intermetallic Zr₂FePtBi₂ [#122]
functional: r²SCAN
average Bader charge of Zr: 1.53 e
average Bader charge of Fe: -0.81 e
average Bader charge of Pt: -1.59 e
average Bader charge of Bi: -0.33 e

silver sulfide (Ag₅S) [#65]
functional: r²SCAN
average Bader charge of Ag: 0.14 e
average Bader charge of S: -0.72 e

intermetallic Ce₃Pb₃Sn₄ [#65]
functional: r²SCAN
average Bader charge of Ce: 1.33 e
average Bader charge of Pb: -0.40 e
average Bader charge of Sn: -0.70 e

bismuth ruthenium oxide (Bi₂RuO₅) [#14]
functional: r²SCAN
average Bader charge of Bi: 1.92 e
average Bader charge of Ru: 1.87 e
average Bader charge of O: -1.14 e

barium bismuth aluminum telluride (Ba₂BiAlTe₅) [#36]
functional: r2SCAN+rVV10
average Bader charge of Ba: 1.41 e
average Bader charge of Bi: 0.86 e
average Bader charge of Al: 1.93 e
average Bader charge of Te: -1.12 e

Cu₂UO₂(PO₄)₂ [#12]
functional: r2SCAN+U
average Bader charge of Cu: 1.34 e
average Bader charge of U: 3.15 e
average Bader charge of P: 3.89 e
average Bader charge of O: -1.36 e

potassium magnesium fluoride (K₃Mg₂F₇) [#139]
functional: r²SCAN
average Bader charge of K: 0.89 e
average Bader charge of Mg: 1.79 e
average Bader charge of F: -0.89 e

cesium manganese neptunium sulfide (CsMnNpS₃) [#11]
functional: r2SCAN+rVV10
average Bader charge of Cs: 0.82 e
average Bader charge of Mn: 1.08 e
average Bader charge of Np: 1.88 e
average Bader charge of S: -1.26 e

intermetallic Ti₈WBi₂ [#12]
functional: r²SCAN
average Bader charge of Ti: 0.71 e
average Bader charge of W: -2.51 e
average Bader charge of Bi: -1.58 e

potassium protactinium niobium oxide (K₂PaNbO₆) [#99]
functional: r²SCAN
average Bader charge of K: 0.85 e
average Bader charge of Pa: 2.96 e
average Bader charge of Nb: 2.82 e
average Bader charge of O: -1.25 e

intermetallic HfNbMo [#107]
functional: r²SCAN
average Bader charge of Hf: 0.90 e
average Bader charge of Nb: 0.06 e
average Bader charge of Mo: -0.95 e

C₁₅H₁₆N₂O₂ [#4]
functional: r2SCAN+rVV10
average Bader charge of C: 0.27 e
average Bader charge of H: 0.05 e
average Bader charge of O: -1.18 e
average Bader charge of N: -1.29 e

MnFe3P4 [Pm]
functional: r²SCAN
average Bader charge of Mn: 0.70 e
average Bader charge of Fe: 0.41 e
average Bader charge of P: -0.48 e

protactinium uranium oxide (PaU₄O₁₀) [#87]
functional: r2SCAN+U
average Bader charge of Pa: 2.93 e
average Bader charge of U: 2.56 e
average Bader charge of O: -1.32 e

germanium monotelluride (GeTe) [#156]
functional: r2SCAN+rVV10
average Bader charge of Ge: 0.36 e
average Bader charge of Te: -0.36 e

lanthanum nickel phosphide (La₁₂Ni₆P) [#204]
functional: r²SCAN
average Bader charge of La: 0.88 e
average Bader charge of Ni: -1.38 e
average Bader charge of P: -1.88 e

CsGaCr2O8 [P-3m1]
functional: r²SCAN
average Bader charge of Cs: 0.93 e
average Bader charge of Ga: 2.13 e
average Bader charge of Cr: 2.22 e
average Bader charge of O: -0.94 e

La2Pt3ZnAl4 [P-4m2]
functional: r²SCAN
average Bader charge of La: 1.59 e
average Bader charge of Pt: -2.96 e
average Bader charge of Zn: -0.74 e
average Bader charge of Al: 1.61 e

NaV3O7 [C2]
functional: r2SCAN+U
average Bader charge of Na: 0.90 e
average Bader charge of V: 2.22 e
average Bader charge of O: -1.08 e

intermetallic Ba₃Pt [#65]
functional: r2SCAN+rVV10
average Bader charge of Ba: 0.63 e
average Bader charge of Pt: -1.90 e

intermetallic V₂W₃Cr₂ [#166]
functional: r²SCAN
average Bader charge of V: 0.80 e
average Bader charge of W: -0.59 e
average Bader charge of Cr: 0.09 e

lead monoxide (PbO) [#63]
functional: r2SCAN+rVV10
average Bader charge of Pb: 1.24 e
average Bader charge of O: -1.24 e

barium bismuth vanadium oxide (Ba₂BiVO₆) [#36]
functional: r²SCAN
average Bader charge of Ba: 1.63 e
average Bader charge of Bi: 1.84 e
average Bader charge of V: 2.22 e
average Bader charge of O: -1.22 e

nickel gallium arsenide (Ni₈GaAs₂) [#12]
functional: r²SCAN
average Bader charge of Ni: 0.00 e
average Bader charge of Ga: 0.40 e
average Bader charge of As: -0.21 e